{"formula": "Pd2Na7As", "sg": "C2/m", "case": "without spin polarization", "xc": "r2SCAN meta-GGA", "volumetric mass density [g/cm^3]": 2.76, "cohesive energy (E_coh) [eV atom⁻¹]": 2.03, "DOS at EF [per eV per atom]": 0.341}